Relaxed structures from a DFT study of Si on Y's site next to a vacancy of O in Y2O3 (Ia-3)

They can include metastable forms, forms that only their symmetry keeps from distorting, and reference structures, such as a clean host or a free molecule. Many lattices were held, and may come from another functional. Learned potentials proposed many of the starting structures, and made any amorphous part.

A supercell with the defect (47 O, 1 Si and 31 Y atoms, charge +2, net moment 1 μB), relaxed in r2SCAN:
79
Lattice="0 10.6089 0 0 0 -10.6089 -10.6089 0 0" pbc="T T T"
Y -2.63 2.307 -10.607
Y -8.02 8.284 -10.604
O -6.846 1.384 -9.574
O -3.803 3.928 -9.574
O -1.513 9.24 -9.569
O -9.105 6.664 -9.539
O -9.537 3.761 -9.261
O -6.355 9.137 -9.28
O -1.032 1.476 -9.227
O -6.687 4.252 -9.153
O -4.249 6.805 -9.24
O -3.954 1.033 -9.132
O -1.366 6.348 -9.132
O -9.244 9.605 -9.074
Y -5.291 2.667 -8.302
Y -10.603 7.949 -8.304
Y -7.626 0.001 -7.954
Y -2.316 0 -7.964
Y -8.288 5.305 -7.962
Y -2.972 5.301 -7.963
Y -10.6 2.644 -7.605
Y -5.297 7.957 -7.645
O -1.357 4.247 -6.783
O -6.685 6.365 -6.777
O -3.943 9.568 -6.786
O -9.223 1.038 -6.687
O -4.244 3.801 -6.69
O -1.014 9.127 -6.656
O -6.337 1.504 -6.644
O -9.54 6.837 -6.65
O -9.089 3.935 -6.36
O -3.805 6.683 -6.365
O -6.828 9.235 -6.351
O -1.482 1.341 -6.315
Y -7.918 2.365 -5.358
Y -2.654 2.976 -5.3
Y -10.6 5.326 -5.291
Y -5.272 5.295 -5.312
Y -7.891 7.609 -5.303
Y -2.645 8.274 -5.293
Y -5.306 10.561 -5.315
Y -0.036 10.588 -5.308
O -3.9 1.364 -4.253
O -6.785 3.905 -4.252
O -1.488 6.669 -4.252
O -1.026 3.787 -3.918
O -6.329 6.777 -3.943
O -4.257 9.111 -3.929
O -3.93 4.228 -3.805
O -9.208 6.465 -3.795
O -1.346 9.557 -3.803
O -8.866 9.702 -3.763
O -6.933 0.949 -3.66
Y -5.309 2.671 -2.971
Y -10.607 7.979 -2.89
Si -7.97 0.032 -2.689
Y -3.006 0.003 -2.655
Y -7.618 5.317 -2.658
Y -2.314 5.295 -2.653
Y -0.011 2.646 -2.349
Y -5.325 7.951 -2.336
O -8.844 1.068 -1.693
O -6.942 9.724 -1.723
O -1.334 1.04 -1.505
O -9.22 4.173 -1.516
O -3.95 6.371 -1.526
O -4.254 1.503 -1.383
O -6.335 3.849 -1.38
O -1.087 6.743 -1.391
O -1.454 3.887 -1.068
O -6.808 6.731 -1.069
O -9.777 8.857 -1.118
O -3.904 9.246 -1.059
Y -5.326 0.046 -0.001
Y -7.897 3.008 -0.024
Y -10.607 5.29 -0.005
Y -5.291 5.332 -0.007
Y -2.662 7.618 -0.017
Y -0.017 10.518 -0.031

A supercell with the defect (47 O, 1 Si and 31 Y atoms, charge +2, net moment 1 μB), relaxed in HSE06:
79
Lattice="0 10.6089 0 0 0 -10.6089 -10.6089 0 0" pbc="T T T"
Y -5.326 0.05 -10.607
Y -2.63 2.304 -10.605
Y -8.027 8.285 -10.605
O -6.844 1.388 -9.571
O -3.806 3.928 -9.571
O -1.516 9.237 -9.565
O -9.107 6.663 -9.536
O -9.537 3.764 -9.257
O -6.358 9.143 -9.278
O -1.034 1.473 -9.225
O -6.686 4.253 -9.154
O -4.248 6.801 -9.24
O -3.953 1.036 -9.134
O -1.368 6.348 -9.132
O -9.245 9.599 -9.074
Y -5.288 2.667 -8.304
Y -10.604 7.946 -8.303
Y -2.315 -0.001 -7.965
Y -8.293 5.303 -7.963
Y -2.974 5.299 -7.962
Y -7.625 10.606 -7.955
Y -10.6 2.644 -7.601
Y -5.294 7.955 -7.645
O -1.358 4.245 -6.778
O -6.683 6.36 -6.777
O -3.943 9.564 -6.785
O -9.223 1.039 -6.68
O -4.242 3.8 -6.688
O -9.54 6.83 -6.652
O -1.018 9.129 -6.656
O -6.339 1.498 -6.648
O -9.088 3.934 -6.362
O -3.807 6.68 -6.366
O -6.825 9.228 -6.353
O -1.482 1.343 -6.319
Y -7.911 2.365 -5.365
Y -2.653 2.978 -5.298
Y -10.6 5.323 -5.289
Y -5.268 5.292 -5.311
Y -7.882 7.592 -5.314
Y -2.643 8.273 -5.293
Y -5.303 10.555 -5.32
Y -0.046 10.591 -5.312
O -3.908 1.363 -4.252
O -6.778 3.904 -4.252
O -1.484 6.668 -4.251
O -1.031 3.79 -3.912
O -6.33 6.769 -3.944
O -4.255 9.11 -3.931
O -3.927 4.227 -3.806
O -9.206 6.469 -3.799
O -1.35 9.554 -3.806
O -8.876 9.72 -3.758
O -6.938 0.959 -3.664
Y -5.308 2.674 -2.971
Y 0.001 7.977 -2.887
Si -7.974 0.044 -2.692
Y -3.012 0.003 -2.655
Y -7.614 5.316 -2.659
Y -2.31 5.296 -2.653
Y -0.018 2.655 -2.337
Y -5.324 7.949 -2.336
O -8.848 1.075 -1.696
O -6.946 9.735 -1.727
O -1.339 1.042 -1.499
O -9.22 4.178 -1.507
O -3.949 6.371 -1.524
O -4.252 1.502 -1.382
O -6.337 3.856 -1.38
O -1.091 6.736 -1.391
O -1.451 3.887 -1.063
O -6.804 6.735 -1.071
O -9.791 8.842 -1.107
O -3.912 9.244 -1.062
Y -7.89 3.022 -0.016
Y -5.288 5.334 -0.008
Y 0.001 5.291 -0.002
Y -2.663 7.612 -0.016
Y -0.028 10.506 -0.028

A supercell with the defect (47 O, 1 Si and 31 Y atoms, charge +2, net moment 1 μB), relaxed in PBEsol:
79
Lattice="0 10.6089 0 0 0 -10.6089 -10.6089 0 0" pbc="T T T"
Y -2.632 2.3 -10.604
Y -8.025 8.287 -10.606
O -6.836 1.389 -9.568
O -3.812 3.926 -9.57
O -1.506 9.236 -9.565
O -9.114 6.668 -9.536
O -9.537 3.775 -9.251
O -6.357 9.143 -9.278
O -1.037 1.471 -9.221
O -6.689 4.252 -9.155
O -4.246 6.796 -9.237
O -3.952 1.034 -9.138
O -1.371 6.35 -9.135
O -9.242 9.598 -9.078
Y -5.287 2.666 -8.307
Y -10.603 7.945 -8.307
Y -2.311 0 -7.964
Y -8.298 5.304 -7.962
Y -2.978 5.298 -7.961
Y -7.618 10.605 -7.956
Y -10.599 2.643 -7.596
Y -5.294 7.954 -7.641
O -1.359 4.242 -6.771
O -6.684 6.361 -6.773
O -3.94 9.562 -6.781
O -9.219 1.042 -6.68
O -6.332 1.492 -6.651
O -4.239 3.802 -6.688
O -9.538 6.822 -6.655
O -1.021 9.13 -6.66
O -9.092 3.931 -6.362
O -3.812 6.681 -6.368
O -6.817 9.226 -6.357
O -1.475 1.34 -6.319
Y -7.899 2.369 -5.374
Y -2.65 2.978 -5.295
Y -10.598 5.322 -5.286
Y -5.267 5.291 -5.309
Y -7.881 7.59 -5.316
Y -2.645 8.275 -5.292
Y -5.302 10.554 -5.317
Y -0.042 10.579 -5.319
O -3.906 1.363 -4.25
O -6.773 3.905 -4.25
O -1.481 6.668 -4.248
O -1.03 3.795 -3.906
O -6.329 6.768 -3.941
O -4.253 9.112 -3.928
O -3.925 4.224 -3.808
O -9.204 6.469 -3.803
O -1.353 9.551 -3.812
O -8.895 9.709 -3.773
O -6.935 0.959 -3.672
Y -5.307 2.672 -2.972
Y -10.607 7.979 -2.896
Si -7.987 0.04 -2.692
Y -3.011 0.003 -2.655
Y -7.613 5.315 -2.658
Y -2.308 5.299 -2.652
Y -0.022 2.659 -2.325
Y -5.324 7.949 -2.332
O -8.868 1.085 -1.693
O -6.947 9.725 -1.717
O -1.343 1.044 -1.491
O -9.221 4.179 -1.498
O -3.948 6.374 -1.519
O -4.251 1.497 -1.382
O -6.339 3.855 -1.38
O -1.091 6.744 -1.39
O -1.453 3.89 -1.063
O -6.801 6.732 -1.071
O -9.778 8.857 -1.119
O -3.91 9.244 -1.062
Y -5.325 0.049 0
Y -7.893 3.023 -0.011
Y -5.29 5.333 -0.008
Y 0 5.294 -0.001
Y -2.663 7.612 -0.015
Y -0.025 10.51 -0.028

A supercell with the defect (47 O, 1 Si and 31 Y atoms, charge +2, net moment 1 μB), relaxed in RPBE:
79
Lattice="0 10.6089 0 0 0 -10.6089 -10.6089 0 0" pbc="T T T"
Y -8.017 8.283 -10.603
O -6.856 1.377 -9.579
O -3.797 3.93 -9.581
O -1.515 9.246 -9.575
O -9.1 6.66 -9.542
O -9.542 3.751 -9.265
O -6.349 9.131 -9.281
O -1.025 1.485 -9.229
O -4.254 6.811 -9.243
O -3.956 1.028 -9.124
O -6.688 4.253 -9.146
O -1.363 6.343 -9.127
O -9.245 9.611 -9.066
Y -5.293 2.667 -8.301
Y -10.602 7.949 -8.304
Y -7.627 0.003 -7.952
Y -2.311 0.002 -7.964
Y -8.288 5.303 -7.961
Y -2.973 5.301 -7.964
Y -10.599 2.644 -7.603
Y -5.297 7.958 -7.645
O -1.355 4.253 -6.792
O -6.686 6.363 -6.783
O -3.944 9.575 -6.793
O -9.224 1.034 -6.687
O -4.25 3.795 -6.688
O -1.006 9.123 -6.65
O -6.335 1.515 -6.638
O -9.546 6.845 -6.647
O -9.084 3.937 -6.351
O -3.801 6.681 -6.361
O -1.484 1.34 -6.307
O -6.835 9.241 -6.346
Y -7.923 2.362 -5.349
Y -2.654 2.976 -5.302
Y -10.599 5.328 -5.292
Y -5.275 5.296 -5.312
Y -7.894 7.615 -5.303
Y -2.643 8.274 -5.293
Y -5.303 10.562 -5.317
Y -0.033 10.591 -5.301
O -3.89 1.363 -4.258
O -6.792 3.911 -4.253
O -1.495 6.665 -4.256
O -1.016 3.775 -3.929
O -6.327 6.786 -3.946
O -4.259 9.104 -3.932
O -3.93 4.232 -3.8
O -9.211 6.466 -3.788
O -1.345 9.562 -3.794
O -8.866 9.7 -3.781
O -6.922 0.959 -3.658
Y -5.308 2.672 -2.971
Y -10.608 7.981 -2.889
Si -7.972 0.034 -2.689
Y -3.004 0.004 -2.655
Y -7.621 5.317 -2.659
Y -2.312 5.294 -2.654
Y -0.006 2.639 -2.361
Y -5.323 7.95 -2.335
O -8.844 1.079 -1.678
O -6.932 9.719 -1.721
O -1.329 1.035 -1.514
O -9.224 4.174 -1.526
O -3.951 6.364 -1.533
O -4.255 1.509 -1.38
O -6.334 3.84 -1.376
O -1.084 6.748 -1.389
O -1.456 3.886 -1.07
O -6.812 6.726 -1.064
O -9.773 8.858 -1.12
O -3.894 9.247 -1.055
Y -5.323 0.046 0.001
Y -2.627 2.308 0.001
Y -7.902 3.002 -0.027
Y -10.607 5.286 -0.006
Y -5.292 5.33 -0.008
Y -2.661 7.619 -0.017
Y -0.011 10.524 -0.032
